Relaxed structures from a DFT study of interstitial C near the interface of nitrided SiO2 on the polar faces of 4H-SiC

They can include metastable forms and reference structures, such as a clean host or a free molecule. Learned potentials proposed many of the starting structures, and made any amorphous part.

A periodic cell (C84H3N13O62Si122, charge -1, net moment 1 μB), relaxed in HSE06:
284
Lattice="11.0972 0 0 -0.4268 11.089 0 -0.4669 -0.38 26.8402" pbc="T T T"
C 7.987 0.715 0.572
C 2.029 2.092 0.747
C 3.275 7.301 0.71
C 0.195 7.958 0.698
C 10.127 2.952 0.835
C 6.324 6.528 0.774
C 1.208 5.073 0.893
N 8.369 8.798 0.916
N 5.402 9.577 0.898
N 10.541 10.983 0.927
N 5.003 1.389 0.957
N 7.089 3.619 1.007
N 4.191 4.296 1.005
N 9.24 5.833 1.041
N 2.447 10.262 0.977
Si 9.727 1.146 1.333
Si 5.017 7.865 1.304
Si 10.042 9.3 1.317
Si 7.1 10.02 1.278
Si 1.576 0.341 1.375
Si 6.679 1.912 1.375
Si 3.757 2.603 1.393
Si 2.94 5.528 1.449
Si 8.038 7.086 1.422
Si 1.984 8.562 1.352
Si 4.135 10.768 1.388
Si 0.761 3.348 1.456
Si 8.77 4.145 1.46
Si 5.837 4.788 1.464
Si -0.168 6.261 1.487
C 9.681 1.139 3.235
C 4.987 7.779 3.217
C 1.987 8.503 3.247
C 10.122 9.245 3.227
C 7.125 10.035 3.204
C 1.575 0.387 3.266
C 6.708 1.861 3.264
C 3.712 2.598 3.283
C 0.743 3.342 3.318
C 8.827 4.094 3.323
C 5.852 4.834 3.326
C 2.879 5.57 3.315
C -0.125 6.294 3.337
C 7.972 7.063 3.296
C 4.139 10.739 3.272
Si 6.274 0.145 3.895
Si 3.284 0.875 3.907
Si 0.298 1.61 3.9
Si 8.405 2.357 3.906
Si 5.426 3.094 3.917
Si 2.452 3.835 3.93
Si 10.544 4.566 3.939
Si 7.553 5.334 3.938
Si 4.579 6.069 3.921
Si 1.587 6.792 3.922
Si 9.684 7.543 3.918
Si 6.693 8.303 3.874
Si 3.705 9.011 3.879
Si 0.719 9.745 3.885
Si 8.835 10.491 3.86
C 6.275 0.137 5.791
C 3.289 0.872 5.797
C 0.299 1.605 5.787
C 8.411 2.349 5.794
C 5.433 3.092 5.8
C 2.448 3.834 5.808
C 10.547 4.568 5.813
C 7.555 5.324 5.814
C 4.579 6.063 5.804
C 1.586 6.79 5.808
C 9.685 7.536 5.801
C 6.692 8.281 5.779
C 3.709 9.003 5.782
C 0.725 9.735 5.779
C 8.834 10.477 5.761
Si 1.58 0.368 6.402
Si 9.689 1.106 6.398
Si 6.707 1.857 6.423
Si 3.728 2.598 6.417
Si 0.736 3.333 6.413
Si 8.831 4.082 6.412
Si 5.851 4.822 6.429
Si 2.875 5.562 6.422
Si -0.13 6.302 6.415
Si 7.976 7.048 6.424
Si 4.993 7.782 6.424
Si 2.006 8.511 6.427
Si 10.116 9.256 6.415
Si 7.127 9.996 6.411
Si 4.14 10.727 6.418
C 1.585 0.357 8.277
C 9.69 1.095 8.271
C 6.707 1.855 8.307
C 3.735 2.597 8.29
C 0.738 3.33 8.288
C 8.827 4.082 8.28
C 5.848 4.814 8.313
C 2.88 5.556 8.295
C -0.132 6.302 8.285
C 7.98 7.037 8.312
C 4.993 7.77 8.31
C 2.007 8.505 8.32
C 10.119 9.252 8.303
C 7.127 9.987 8.3
C 4.141 10.72 8.31
Si -0.115 -0.115 8.932
Si 7.987 0.621 8.933
Si 4.999 1.359 8.939
Si 2.038 2.07 8.883
Si 10.095 2.829 8.859
Si 7.131 3.585 8.937
Si 1.165 5.089 8.887
Si 9.27 5.797 8.933
Si 6.271 6.538 8.947
Si 0.293 8.013 8.949
Si 8.412 8.763 8.937
Si 5.421 9.486 8.946
Si 4.145 4.32 8.951
Si 3.289 7.272 8.958
Si 2.432 10.228 8.953
C 2.051 2.054 10.737
C 10.091 2.82 10.7
C 1.169 5.096 10.742
C -0.105 -0.114 10.829
C 7.99 0.619 10.823
C 4.997 1.355 10.828
C 7.141 3.584 10.826
C 9.278 5.788 10.828
C 6.274 6.53 10.838
C 0.282 8.003 10.849
C 8.413 8.763 10.823
C 5.415 9.468 10.84
C 4.149 4.317 10.854
C 3.282 7.258 10.858
C 2.429 10.218 10.856
Si 0.737 3.321 11.131
Si 9.714 1.129 11.424
Si 6.703 1.859 11.44
Si 8.874 4.046 11.426
Si 7.991 7.031 11.431
Si 7.119 9.983 11.448
Si 1.594 0.382 11.495
Si 3.708 2.588 11.46
Si 5.867 4.806 11.482
Si 2.845 5.529 11.491
Si -0.112 6.263 11.489
Si 4.985 7.736 11.499
Si 1.986 8.484 11.479
Si 10.117 9.261 11.466
Si 4.147 10.714 11.457
C 0.742 3.311 12.851
C 9.736 1.15 13.309
C 6.691 1.865 13.305
C 8.917 4.022 13.326
C 7.998 7.031 13.287
C 1.968 8.476 13.35
C 7.112 9.986 13.324
C 4.151 10.699 13.337
C 3.692 2.597 13.362
C 5.91 4.808 13.393
C 2.823 5.487 13.419
C -0.111 6.234 13.437
C 4.965 7.702 13.421
C 10.106 9.281 13.361
C 1.597 0.401 13.465
Si 0.366 1.82 13.872
Si 8.419 2.334 13.912
Si 2.214 3.718 13.873
Si -0.362 4.362 13.882
Si 7.678 5.297 13.902
Si 3.677 8.976 13.921
Si 8.81 10.531 13.914
Si 6.271 0.141 13.951
Si 3.343 0.868 13.989
Si 5.427 3.103 13.998
Si 9.679 7.546 13.95
Si 6.704 8.24 13.965
Si 0.705 9.729 14.044
Si 4.547 5.931 14.059
Si 1.587 6.739 14.095
C 0.739 3.27 15.162
H 6.727 8.24 15.443
O 8.415 2.166 15.544
O 8.025 5.363 15.499
O 3.451 8.992 15.529
O 8.573 10.718 15.532
O 3.661 0.936 15.602
N 6.34 0.39 15.694
O 4.508 5.604 15.685
N 9.503 7.691 15.653
N 5.378 3.064 15.753
N 0.678 9.438 15.765
N 1.701 6.845 15.864
Si 7.976 0.727 16.196
H 0.722 3.243 16.249
Si 5.072 1.42 16.289
Si 2.094 8.526 16.306
Si 9.068 6.207 16.408
Si 4.952 4.431 16.748
O 10.494 5.426 16.659
Si 10.413 8.775 16.666
Si 0.69 6.295 17.181
O 6.019 5.161 17.726
O 0.132 7.749 17.66
O 9.534 9.544 17.735
O 8.069 0.846 17.763
O 3.838 3.815 17.802
O 8.322 6.417 17.778
O 2.583 8.718 17.807
O 4.873 1.445 17.891
Si 6.9 6.276 18.503
O 6.227 7.742 18.544
O 1.228 5.749 18.624
Si 3.865 2.446 18.709
O 2.395 1.775 18.824
O 0.146 10.806 18.805
Si 7.88 0.316 19.274
O 6.202 10.355 19.283
Si 2.723 8.92 19.391
Si 10.008 9.727 19.384
Si 1.766 0.464 19.569
O 9.461 8.042 19.693
Si 5.788 8.832 19.658
O 2.533 10.47 19.769
O 8.763 10.696 19.817
O 4.218 8.602 19.852
O 7.262 5.799 19.991
Si 0.747 6.592 20.006
O 7.651 1.682 20.118
C 10.009 6.876 20.081
O 1.704 7.903 20.105
O 4.459 2.675 20.193
Si 8.704 5.646 20.747
O 8.924 4 20.832
O -0.344 9.629 20.922
O 1.291 0.877 21.076
O 6.429 8.489 21.099
Si 7.967 2.756 21.287
O 1.091 5.743 21.37
Si 5.087 2.591 21.676
O 6.511 3.36 21.72
Si 0.204 10.732 21.919
O 5.417 1.082 22.166
O 7.674 10.497 22.225
O 8.477 6.094 22.283
O 8.631 1.945 22.544
Si 6.694 9.251 22.478
O 4.008 3.151 22.738
O 10.583 0.236 22.881
O 1.321 10.068 22.891
Si 9.016 0.445 23.043
Si 1.241 5.822 22.966
O 5.353 9.827 23.18
Si 5.322 0.237 23.534
O 1.824 4.404 23.453
Si 7.687 6.639 23.538
O 2.284 6.953 23.475
O 7.339 8.201 23.487
O 6.347 5.746 23.712
O -0.129 6.124 23.764
O 3.803 0.231 24.015
Si 3.161 3.699 23.984
Si 2.077 10.417 24.251
O 8.684 0.091 24.616
O 4.537 7.348 24.727
O 6.191 0.861 24.774
O 4.14 4.72 24.771
Si 2.94 7.544 24.814
Si 5.237 5.893 24.852
O 8.601 6.548 24.855
O 2.61 2.599 25.043
O 2.535 9.073 25.001
Si 10.096 6.072 25.115
O 1.552 0.177 25.235
O -0.059 2.197 25.256
O 8.253 2.416 25.41
Si 7.623 0.895 25.535
O 9.97 4.499 25.518
Si 1.427 1.711 25.708
Si 9.727 2.941 25.859
O -0.313 7.158 26.149
O 6.061 5.871 26.237
O 2.505 6.715 26.155
H 0.779 4.698 26.644

A periodic cell (C84H3N13O62Si122, charge +1, net moment 1 μB), relaxed in HSE06:
284
Lattice="11.0972 0 0 -0.4268 11.089 0 -0.4669 -0.38 26.8402" pbc="T T T"
C 7.99 0.688 0.563
C 2.028 2.059 0.725
C 3.281 7.29 0.717
C 0.199 7.941 0.703
C 10.123 2.932 0.824
C 6.323 6.517 0.783
N 5.006 1.374 0.944
C 1.209 5.056 0.886
N 8.371 8.781 0.911
N 5.402 9.56 0.894
N 10.543 10.965 0.921
N 7.093 3.607 0.993
N 4.192 4.282 0.996
N 9.246 5.821 1.027
N 2.448 10.246 0.963
Si 9.729 1.126 1.336
Si 5.019 7.854 1.323
Si 10.042 9.284 1.322
Si 7.101 9.999 1.284
Si 1.576 0.32 1.382
Si 6.681 1.899 1.37
Si 3.76 2.586 1.386
Si 0.762 3.329 1.446
Si 2.942 5.512 1.45
Si 8.042 7.073 1.426
Si 1.987 8.549 1.357
Si 4.138 10.755 1.389
Si 8.771 4.133 1.459
Si 5.839 4.773 1.466
Si -0.164 6.246 1.495
C 9.682 1.13 3.232
C 4.988 7.773 3.225
C 1.989 8.496 3.248
C 10.124 9.236 3.228
C 7.128 10.026 3.205
C 1.577 0.378 3.266
C 6.711 1.853 3.257
C 3.712 2.589 3.275
C 0.745 3.331 3.308
C 8.83 4.086 3.319
C 5.854 4.825 3.324
C 2.88 5.563 3.312
C -0.122 6.286 3.339
C 7.975 7.054 3.296
C 4.14 10.731 3.27
Si 6.276 0.138 3.894
Si 3.286 0.868 3.907
Si 0.299 1.602 3.9
Si 8.406 2.35 3.905
Si 5.426 3.086 3.913
Si 2.453 3.827 3.927
Si 10.547 4.558 3.939
Si 7.555 5.326 3.939
Si 4.581 6.061 3.924
Si 1.589 6.785 3.925
Si 9.686 7.537 3.921
Si 6.697 8.296 3.879
Si 3.706 9.005 3.884
Si 0.72 9.737 3.889
Si 8.837 10.483 3.863
C 6.277 0.136 5.792
C 3.291 0.873 5.798
C 0.301 1.606 5.788
C 8.413 2.35 5.794
C 5.434 3.092 5.799
C 2.449 3.834 5.807
C 10.55 4.568 5.814
C 7.558 5.324 5.815
C 4.581 6.062 5.806
C 1.588 6.79 5.81
C 9.688 7.537 5.804
C 6.696 8.282 5.782
C 3.71 9.003 5.786
C 0.727 9.735 5.783
C 8.837 10.478 5.765
Si 1.582 0.369 6.404
Si 9.691 1.108 6.4
Si 6.709 1.858 6.422
Si 3.729 2.6 6.416
Si 0.738 3.334 6.414
Si 8.834 4.084 6.413
Si 5.853 4.823 6.428
Si 2.877 5.563 6.422
Si -0.127 6.304 6.417
Si 7.979 7.05 6.426
Si 4.995 7.784 6.425
Si 2.008 8.513 6.43
Si 10.118 9.257 6.418
Si 7.13 9.998 6.413
Si 4.142 10.729 6.419
C 1.587 0.365 8.283
C 9.694 1.104 8.277
C 6.71 1.863 8.31
C 3.737 2.605 8.293
C 0.74 3.338 8.295
C 8.831 4.091 8.284
C 5.851 4.823 8.315
C 2.881 5.564 8.3
C -0.13 6.311 8.292
C 7.985 7.047 8.318
C 4.996 7.779 8.316
C 2.008 8.513 8.327
C 10.122 9.261 8.312
C 7.131 9.995 8.306
C 4.143 10.728 8.314
Si -0.113 -0.105 8.936
Si 7.99 0.63 8.933
Si 5.001 1.368 8.936
Si 2.039 2.079 8.884
Si 10.096 2.839 8.864
Si 7.135 3.595 8.934
Si 4.148 4.329 8.948
Si 1.167 5.099 8.889
Si 9.272 5.808 8.934
Si 6.277 6.549 8.945
Si 8.415 8.774 8.942
Si 5.424 9.498 8.946
Si 3.291 7.282 8.957
Si 0.295 8.024 8.954
Si 2.434 10.238 8.954
C 2.05 2.07 10.744
C 10.091 2.838 10.711
C -0.103 -0.097 10.842
C 7.994 0.636 10.829
C 4.998 1.371 10.829
C 7.145 3.601 10.828
C 1.169 5.113 10.751
C 9.278 5.807 10.837
C 6.283 6.549 10.842
C 8.419 8.783 10.838
C 5.42 9.489 10.846
C 4.153 4.333 10.857
C 3.285 7.275 10.863
C 0.284 8.021 10.865
C 2.43 10.234 10.866
Si 0.738 3.338 11.135
Si 9.715 1.147 11.429
Si 6.706 1.876 11.431
Si 8.873 4.068 11.428
Si 7.997 7.052 11.438
Si 1.596 0.399 11.497
Si 3.709 2.603 11.453
Si 5.874 4.826 11.473
Si 2.849 5.545 11.482
Si -0.115 6.281 11.489
Si 4.993 7.757 11.485
Si 1.991 8.501 11.481
Si 10.121 9.282 11.477
Si 7.125 10.005 11.452
Si 4.148 10.734 11.454
C 0.743 3.333 12.859
C 9.736 1.176 13.327
C 6.692 1.89 13.301
C 8.915 4.057 13.343
C 8.007 7.064 13.311
C 7.116 10.016 13.341
C 4.148 10.724 13.345
C 3.692 2.616 13.361
C 5.918 4.838 13.392
C 2.831 5.508 13.421
C 4.976 7.729 13.407
C 1.976 8.496 13.372
C 10.113 9.312 13.397
C 1.598 0.422 13.488
C -0.118 6.259 13.457
Si 6.265 0.17 13.941
Si 0.366 1.844 13.882
Si 8.416 2.367 13.902
Si 2.218 3.739 13.873
Si -0.362 4.383 13.885
Si 7.682 5.333 13.919
Si 3.698 8.997 13.91
Si 8.809 10.564 13.939
Si 3.342 0.894 13.998
Si 5.426 3.129 13.965
Si 4.559 5.971 14.032
Si 9.682 7.583 13.972
Si 6.705 8.271 13.966
Si 1.585 6.746 14.07
Si 0.719 9.754 14.055
C 0.744 3.299 15.172
H 6.716 8.264 15.448
O 8.401 2.216 15.542
O 8.017 5.441 15.537
O 3.513 8.978 15.537
O 3.65 0.969 15.625
O 8.564 10.754 15.578
N 6.318 0.429 15.693
N 5.365 3.105 15.725
O 4.544 5.693 15.675
N 9.525 7.755 15.711
N 0.736 9.443 15.809
N 1.678 6.839 15.866
Si 7.943 0.785 16.17
Si 5.063 1.475 16.279
H 0.728 3.266 16.26
Si 2.154 8.497 16.26
Si 9.058 6.268 16.442
Si 5.005 4.495 16.677
O 10.454 5.431 16.715
Si -0.596 8.781 16.704
Si 0.673 6.293 17.155
O 6.158 5.145 17.623
O 7.99 0.939 17.75
O 3.942 3.982 17.826
O 0.065 7.691 17.753
O 2.579 8.568 17.798
O 9.805 9.698 17.847
O 4.915 1.555 17.9
O 8.356 6.554 17.859
Si 6.891 6.273 18.47
O 1.226 5.714 18.625
O 6.087 7.662 18.597
O 0.42 0.662 18.742
Si 4.04 2.646 18.745
O 2.545 2.101 18.984
Si 7.729 0.402 19.229
O 6.219 10.295 19.224
Si 10.116 10.535 19.187
Si 2.636 9.008 19.321
O 2.255 10.559 19.459
Si 1.799 0.827 19.576
Si 5.701 8.825 19.656
O 9.144 -0.099 19.786
O 4.118 8.83 19.882
O 7.228 5.691 19.955
Si 0.935 6.536 19.994
O 7.372 1.674 20.15
O 1.677 7.945 20.123
O 4.671 2.858 20.212
C 9.964 6.678 20.183
O 9.45 7.724 20.215
O -0.245 9.892 20.52
O 8.89 3.79 20.836
Si 8.489 5.338 20.852
O 6.347 8.416 21.07
O 1.42 0.977 21.157
Si 7.89 2.59 21.369
O 1.056 5.77 21.395
Si 5.12 2.631 21.743
Si 0.276 10.754 21.816
O 6.569 3.359 21.922
O 5.421 1.091 22.153
O 7.707 10.336 22.163
O 8.449 5.968 22.298
O 8.643 1.762 22.518
Si 6.648 9.166 22.457
O 3.981 3.155 22.738
O 10.58 0.054 22.77
O 1.34 9.985 22.757
Si 9.022 0.268 23.032
Si 1.223 5.801 23.025
O 5.337 9.805 23.132
O 1.793 4.366 23.435
O 7.297 8.094 23.433
Si 5.315 0.216 23.513
O 2.268 6.93 23.475
Si 7.647 6.548 23.58
O 6.322 5.651 23.725
O -0.171 6.107 23.756
O 3.775 0.212 23.916
Si 3.131 3.671 24.003
Si 2.058 10.386 24.162
O 8.668 -0.036 24.591
O 6.199 0.799 24.748
O 4.538 7.322 24.653
O 4.092 4.704 24.782
Si 2.949 7.535 24.808
Si 5.206 5.86 24.866
O 8.591 6.511 24.857
O 2.531 9.064 24.927
O 2.594 2.552 25.026
O 1.512 0.149 25.111
Si 10.085 6.032 25.149
O -0.069 2.153 25.227
O 8.279 2.324 25.356
Si 7.633 0.819 25.53
O 9.956 4.45 25.483
Si 1.41 1.657 25.693
Si 9.723 2.891 25.853
O 2.528 6.727 26.149
O -0.317 7.131 26.146
O 6.037 5.88 26.233
H 0.783 4.683 26.637

A periodic cell (C84H3N13O62Si122, charge -2), relaxed in HSE06:
284
Lattice="11.0972 0 0 -0.4268 11.089 0 -0.4669 -0.38 26.8402" pbc="T T T"
C 7.986 0.719 0.572
C 3.269 7.3 0.71
C 0.19 7.959 0.689
C 2.028 2.094 0.751
C 10.126 2.955 0.836
C 6.321 6.53 0.778
C 1.208 5.074 0.894
N 8.365 8.802 0.917
N 5.399 9.581 0.899
N 10.539 10.985 0.928
N 5.001 1.392 0.959
N 7.086 3.621 1.009
N 4.189 4.299 1.01
N 9.236 5.834 1.043
N 2.445 10.264 0.981
Si 9.725 1.15 1.331
Si 5.013 7.867 1.299
Si 1.981 8.563 1.349
Si 10.04 9.301 1.313
Si 7.096 10.025 1.276
Si 1.574 0.345 1.374
Si 6.679 1.912 1.375
Si 3.755 2.604 1.393
Si 8.036 7.089 1.42
Si 4.134 10.772 1.388
Si 0.76 3.349 1.454
Si 8.769 4.145 1.459
Si 5.836 4.792 1.466
Si 2.938 5.53 1.451
Si -0.17 6.262 1.481
C 9.679 1.141 3.234
C 4.984 7.782 3.215
C 1.984 8.505 3.246
C 10.12 9.247 3.225
C 7.124 10.038 3.204
C 1.573 0.39 3.266
C 6.706 1.864 3.265
C 3.711 2.6 3.284
C 0.742 3.344 3.319
C 8.825 4.096 3.324
C 5.85 4.836 3.328
C 2.876 5.572 3.317
C -0.127 6.297 3.334
C 7.969 7.066 3.295
C 4.138 10.742 3.272
Si 6.272 0.148 3.892
Si 3.283 0.877 3.905
Si 0.296 1.612 3.898
Si 8.403 2.359 3.903
Si 5.424 3.096 3.916
Si 2.451 3.837 3.929
Si 10.542 4.57 3.935
Si 7.552 5.337 3.936
Si 4.578 6.071 3.92
Si 1.584 6.795 3.919
Si 9.682 7.546 3.914
Si 6.692 8.306 3.871
Si 3.702 9.014 3.876
Si 0.717 9.748 3.882
Si 8.834 10.493 3.857
C 6.275 0.14 5.79
C 3.289 0.876 5.796
C 0.299 1.609 5.786
C 8.411 2.352 5.793
C 5.433 3.095 5.8
C 2.448 3.837 5.808
C 10.547 4.572 5.811
C 7.555 5.327 5.813
C 4.579 6.066 5.803
C 1.586 6.793 5.806
C 9.685 7.539 5.798
C 6.692 8.285 5.777
C 3.709 9.006 5.78
C 0.725 9.738 5.778
C 8.834 10.481 5.76
Si 1.58 0.371 6.4
Si 9.689 1.109 6.395
Si 6.707 1.861 6.421
Si 3.728 2.602 6.416
Si 0.736 3.337 6.41
Si 8.831 4.086 6.41
Si 5.85 4.826 6.427
Si 2.875 5.565 6.42
Si -0.13 6.306 6.412
Si 7.976 7.052 6.422
Si 4.993 7.786 6.422
Si 2.006 8.515 6.425
Si 10.116 9.259 6.412
Si 7.127 10 6.409
Si 4.14 10.73 6.416
C 1.585 0.361 8.274
C 9.69 1.099 8.268
C 6.707 1.859 8.305
C 3.736 2.601 8.289
C 0.739 3.334 8.285
C 8.827 4.086 8.277
C 5.848 4.819 8.311
C 2.88 5.56 8.293
C -0.132 6.306 8.283
C 7.98 7.041 8.31
C 4.993 7.774 8.309
C 2.007 8.508 8.318
C 10.119 9.256 8.3
C 7.126 9.991 8.298
C 4.141 10.724 8.308
Si -0.115 -0.111 8.93
Si 7.987 0.624 8.931
Si 4.999 1.363 8.939
Si 2.038 2.074 8.882
Si 10.095 2.833 8.856
Si 7.131 3.589 8.936
Si 1.165 5.094 8.886
Si 9.27 5.801 8.932
Si 6.271 6.542 8.947
Si 0.293 8.017 8.948
Si 8.412 8.767 8.935
Si 5.42 9.489 8.946
Si 4.145 4.324 8.951
Si 3.289 7.275 8.957
Si 2.432 10.232 8.952
C 2.052 2.059 10.734
C 10.092 2.825 10.695
C 1.17 5.101 10.739
C -0.105 -0.109 10.824
C 7.99 0.624 10.82
C 4.996 1.359 10.825
C 7.141 3.589 10.823
C 9.278 5.792 10.825
C 6.274 6.534 10.837
C 0.282 8.008 10.844
C 8.413 8.768 10.818
C 5.414 9.471 10.837
C 4.149 4.322 10.853
C 3.282 7.261 10.855
C 2.428 10.223 10.851
Si 0.738 3.327 11.13
Si 9.715 1.134 11.421
Si 6.703 1.863 11.44
Si 8.875 4.05 11.423
Si 7.992 7.035 11.43
Si 7.119 9.987 11.445
Si 1.594 0.387 11.493
Si 3.708 2.593 11.461
Si 5.867 4.81 11.485
Si 2.845 5.534 11.494
Si -0.111 6.268 11.491
Si 4.984 7.74 11.503
Si 1.986 8.488 11.478
Si 10.117 9.265 11.464
Si 4.146 10.718 11.457
C 0.743 3.317 12.85
C 9.737 1.156 13.302
C 6.691 1.87 13.302
C 8.919 4.024 13.318
C 8 7.036 13.283
C 1.968 8.482 13.341
C 7.11 9.989 13.318
C 4.15 10.703 13.333
C 3.694 2.602 13.361
C 5.912 4.812 13.394
C 2.824 5.493 13.419
C -0.108 6.239 13.433
C 4.964 7.705 13.424
C 10.106 9.288 13.354
C 1.598 0.408 13.456
Si 6.271 0.145 13.949
Si 0.367 1.825 13.869
Si 8.419 2.338 13.908
Si 2.214 3.724 13.873
Si -0.361 4.37 13.882
Si 7.684 5.302 13.902
Si 3.672 8.981 13.926
Si 8.808 10.537 13.908
Si 3.342 0.872 13.986
Si 5.429 3.107 14.004
Si 9.681 7.553 13.953
Si 6.706 8.244 13.965
Si 0.707 9.735 14.041
Si 4.548 5.933 14.069
Si 1.589 6.749 14.104
C 0.737 3.273 15.16
H 6.731 8.246 15.442
O 8.412 2.173 15.537
O 8.05 5.362 15.487
O 3.437 9.004 15.527
O 8.563 10.732 15.517
O 3.659 0.942 15.596
N 9.504 7.703 15.646
N 6.336 0.393 15.686
O 4.513 5.597 15.691
N 5.379 3.064 15.757
N 0.678 9.455 15.752
N 1.71 6.854 15.858
Si 7.971 0.735 16.196
H 0.72 3.249 16.246
Si 5.07 1.421 16.291
Si 2.08 8.536 16.322
Si 9.079 6.218 16.41
O 10.507 5.445 16.653
Si 10.406 8.801 16.666
Si 4.954 4.428 16.768
Si 0.702 6.309 17.201
O 0.163 7.785 17.626
O 6.017 5.153 17.749
O 8.297 6.428 17.748
O 9.521 9.602 17.692
O 8.047 0.865 17.759
O 3.834 3.793 17.802
O 2.6 8.744 17.81
O 4.871 1.434 17.89
Si 6.912 6.274 18.526
O 6.216 7.732 18.543
O 1.29 5.775 18.609
Si 3.852 2.424 18.714
O 2.391 1.735 18.818
O 0.175 10.719 18.826
Si 7.881 0.314 19.272
O 6.202 10.348 19.27
Si 2.716 8.9 19.409
Si 9.984 9.664 19.397
Si 1.77 0.42 19.579
O 9.492 8.051 19.572
Si 5.785 8.826 19.652
O 2.557 10.456 19.804
O 8.774 10.712 19.796
O 4.218 8.584 19.859
O 7.297 5.813 20.004
Si 0.703 6.577 20.025
O 7.635 1.673 20.122
C 10.038 6.857 20.136
O 1.691 7.893 20.108
O 4.443 2.655 20.199
Si 8.779 5.667 20.733
O 8.941 3.984 20.804
O -0.399 9.63 20.969
O 1.286 0.864 21.075
O 6.432 8.496 21.093
Si 7.973 2.77 21.271
O 1.161 5.685 21.352
Si 5.086 2.587 21.678
O 6.506 3.355 21.711
Si 0.184 10.732 21.927
O 5.404 1.077 22.179
O 7.708 10.485 22.225
O 8.444 5.958 22.312
O 8.614 1.948 22.543
Si 6.725 9.242 22.471
O 4.012 3.157 22.745
O 10.596 0.278 22.909
Si 1.242 5.805 22.942
O 1.313 10.075 22.901
Si 9.023 0.457 23.038
O 5.396 9.825 23.198
Si 5.33 0.226 23.541
O 1.81 4.393 23.483
Si 7.686 6.599 23.522
O 2.29 6.931 23.475
O 7.367 8.169 23.458
O 6.317 5.75 23.723
O -0.123 6.122 23.753
O 3.817 0.192 24.039
Si 3.158 3.697 23.989
Si 2.07 10.404 24.258
O 8.68 0.098 24.614
O 6.186 0.871 24.784
O 4.125 4.72 24.79
O 4.52 7.353 24.767
Si 2.918 7.529 24.818
Si 5.222 5.895 24.864
O 8.59 6.53 24.857
O 2.622 2.585 25.048
O 2.496 9.052 25.015
Si 10.094 6.072 25.095
O 1.557 0.172 25.251
O -0.055 2.196 25.262
O 8.254 2.424 25.415
Si 7.623 0.903 25.53
O 9.982 4.501 25.524
Si 1.43 1.708 25.709
Si 9.731 2.946 25.856
O -0.321 7.161 26.141
O 6.056 5.861 26.246
O 2.483 6.701 26.163
H 0.78 4.7 26.646
